Cs2PtO2 in I4/mmm, tetragonal
functional: r²SCAN+rVV10
bulk modulus K: 28 GPa

Mn2Co5Si12 in P4/mmm, tetragonal
functional: r2SCAN
bulk modulus K: 179 GPa